## adsorbed Ni atom on free-standing monolayer 2H-WSe₂ under 2% biaxial compressive strain
HSE06 hybrid DFT results
remark: such sites, shapes and spins missed their lab check
Ni atom height h relative to the outer atomic plane of the sheet at charge 0: 0.99 Å
Bader charge of the Ni atom in charge state 0: 0.13 e